DFT results

We ran r2SCAN on RbKLaSbO5 in P4/nmm and found that its computed bandgap is 3.30 eV.
When Li4FeN2 in Immm is calculated with r2SCAN, the ρ is 2.14 g cm⁻³, the formation energy with respect to competing phases is 131 meV/atom, the cohesive energy Ec is 3.30 eV/atom and the DOS at EF is 0.33 per eV per atom.
We ran r2SCAN+rVV10 on SrMn2P2 in I4/mmm and found that its magnetic moment is 0.00 μB per atom.
We ran r2SCAN+U on CoTcF6 in R-3 and found that its ρ is 4.30 g cm⁻³ and its formation energy with respect to competing phases is -72 meV/atom.